Zr2Co3NiSi4 (space group P-4m2) by PBEsol (remark: without LO-TO splitting) -> top optical phonon 509 cm⁻¹
AuSb2 (space group Fm-3m) by PBEsol (remark: without LO-TO splitting) -> top optical phonon 110 cm⁻¹
La2MoO6 (space group Ccce) by PET-OMat-S (machine-learned potential) (remark: without LO-TO splitting) -> top optical phonon 798 cm⁻¹
Bi4Zr3O12 (space group I4/mmm) by MACE-MPA-0+D3(BJ) (machine-learned potential) (remark: without LO-TO splitting) -> top optical phonon 696 cm⁻¹
BaZnSb2 (space group P4/nmm) by PET-OMAD-S (machine-learned potential) (remark: without LO-TO splitting) -> top optical phonon 181 cm⁻¹
ordered Ge0.8Sn0.2O (space group I4) by MACE-MPA-0 (machine-learned potential) (remark: without LO-TO splitting) -> top optical phonon 464 cm⁻¹
ordered Ba0.8Ca0.2O (space group I4/m) by rigid-ion Morse (force field) (remark: without LO-TO splitting) -> top optical phonon 413 cm⁻¹
Co2NiAl (space group P4/mmm) by r2SCAN (remark: without LO-TO splitting) -> top optical phonon 354 cm⁻¹
MgNbRuAl (space group F-43m) by vdW-DF (remark: without LO-TO splitting) -> top optical phonon 354 cm⁻¹
SrPbZrVO6 (space group F-43m) by PET-OMat-S (machine-learned potential) (remark: without LO-TO splitting) -> top optical phonon 801 cm⁻¹
Co2Cu3Pt3 (space group Pm) by EAM (force field) (remark: without LO-TO splitting) -> top optical phonon 261 cm⁻¹
Nb3Co2Cu (space group P4/mmm) by PBEsol (remark: without LO-TO splitting) -> top optical phonon 240 cm⁻¹